Calculated properties

| formula | system | method | CQ(⁶⁹Ga) [MHz] | asymmetry of the EFG tensor | integrated spin magnetization in the atom's Voronoi volume [electrons] | PAW-sphere s spin population of the atom [electrons] | p contribution to the site's PAW-sphere spin magnetisation [electrons] | atomic d spin population ρd (PAW sphere) [electrons] |
|---|---|---|---|---|---|---|---|---|
| wurtzite gallium nitride | Os_Ga, charge +2, spin 1/2, about Cs symmetry, nucleus: Ga with 4 N at 1.92 to 2.03 Å, 3.29 Å from the atom with the most spin, mean of 2 alike | HSE06 hybrid DFT | 26.9 | 0.12 | 0.008 | 0.002 | 0.006 | 0.001 |